1. 2H-SiGe, (112̄0) facet, slab thickness 3.9 Å, H-passivated: HSE06@PBE ionisation energy 5.95 eV
2. 4H-germanium (P6₃/mmc, #194), (0001) facet, slab thickness 13.4 Å, H-passivated: r2SCAN ionisation energy 4.42 eV
3. PbTe (P63/mmc), (010) surface, 7.7 Å film: revTPSS ionisation energy 4.85 eV; vs experiment: PbTe (Fm-3m): ionisation energy 4.9 eV (photoemission threshold)
4. TlGaSeTe (P3m1), sheet, 1 layer: r2SCAN+rVV10 (remark: doubtful) ionisation energy 5.34 eV
5. GeSe, sheet: LAK ionisation energy 4.51 eV
6. hafnium silicon selenide (P4/nmm, #129), (100) facet, 3.6 Å thick: PBE ionisation energy 4.82 eV
7. cotunnite-type calcium hydride, (100) facet, 14.8 Å thick: HSE06@PBE ionisation energy 5.91 eV
8. K₂Ge₂CS (P3m1, #156), (112̄0) facet, 7.0 Å thick: PBE+D3(BJ) ionisation energy 1.66 eV
9. B1 yttrium nitride, (001) facet, 7.4 Å thick: PW91 ionisation energy 3.19 eV
10. cadmium bromide, substitutional Ga on the Cd site (Ga_Cd) in a sheet, 1 out of 12: r2SCAN ionisation energy 5.58 eV
11. rocksalt lead sulfide (Fm3̄m, #225), (001) facet, 14.6 Å thick: PBEsol ionisation energy 4.28 eV; vs experiment: PbS (Fm-3m): ionisation energy 5 eV (photoemission threshold)
12. Mg2SnO4 (Pbam), (100) surface, 7.8 Å film: PBE+D3 ionisation energy 6.53 eV
13. β-InSe (P63/mmc), sheet, 2 layers: HSE06 ionisation energy 6.08 eV
14. VLiOS (R3m, #160), (112̄0) facet, 5.9 Å thick: PBEsol (remark: doubtful: the cells may differ in a second way, such as a distortion that only some of them made, so their differences needn't come from the stated change) ionisation energy 3.54 eV
15. anti-CdCl2-type cesium oxide (R3̄m, #166), (112̄0) facet, 6.2 Å thick: r2SCAN+D4 ionisation energy 2.31 eV
16. AlGa2P3 (Cmc21), (100) surface, 11.6 Å film: rSCAN ionisation energy 5.88 eV
17. SnGeSi₄ (Imm2, #44), (010) facet, slab thickness 8.0 Å, H-passivated: HSE06@PBE ionisation energy 4.81 eV
18. indium monotelluride, 2D form: HSE06 ionisation energy 5.83 eV
19. LiAlO2 (P41212), (001) surface, 6.3 Å film: PBE ionisation energy 6.31 eV
20. beta-Ga2O3 (C2/m), (100) surface, 6.0 Å film: PBE ionisation energy 7.02 eV
21. InAlGaP₃ (P3m1, #156), (112̄0) facet, 7.9 Å thick: PBE ionisation energy 5.47 eV
22. BiSbSeTe₂ (R3m, #160), 2D form, 1L: LAK (remark: doubtful) ionisation energy 5.15 eV
23. ScInO₃ (R3c, #161), (112̄0) facet, 5.5 Å thick: HSE06 ionisation energy 7.43 eV
24. LiBO2 (P21/c), (010) surface, 6.6 Å film: PBEsol ionisation energy 6.37 eV
25. zinc-blende BP (F-43m), (110) surface, 20.9 Å film: HSE06@PBE ionisation energy 5.90 eV
26. AlGa₂N₃ (P3m1, #156), (112̄0) facet, 4.8 Å thick: r2SCAN+rVV10 ionisation energy 5.66 eV
27. SnGeO₄ (I4₁md, #109), (110) facet, 9.4 Å thick: PBE+D3 ionisation energy 8.05 eV
28. rocksalt cesium chloride (Fm3̄m, #225), (001) facet, 3.4 Å thick: r2SCAN+D3(BJ) ionisation energy 5.94 eV; vs experiment: CsCl (Pm-3m): ionisation energy 7.71 eV (photoelectric threshold)
29. wurtzite MgTe (P63mc), (11-20) surface, 11.4 Å film: PBEsol ionisation energy 5.89 eV
30. SnSi₃C₂Ge₂ (P3m1, #156), (112̄0) facet, 9.1 Å thick: r2SCAN ionisation energy 4.60 eV
31. Al₂TeSe, substitutional S on the Se site (S_Se) in a sheet, 1 out of 12: LDA (remark: doubtful) ionisation energy 5.52 eV
32. Pb₂SeTe (P4mm, #99), (110) facet, 12.7 Å thick: r2SCAN ionisation energy 4.69 eV